According to PBEsol ΔSCF on r2SCAN+rVV10 geometries, a surface Cu atom (bonded to 9 Cu, and to Cl of the adsorbate; 0.1 Å above the adsorbate-free surface's top heavy atom) beside intact adsorbed HfCp2Cl2 on clean Cu(111) (at a coverage of 1.14/nm²) (remark: its lab check passed, but had no case like this) has a core-level Cu 2p3/2 binding energy (from the Fermi level, calibrated to one measured line) of 932.55 eV and a core-level Cu 2p3/2 binding-energy shift (relative to the substrate's own line) of -0.26 eV.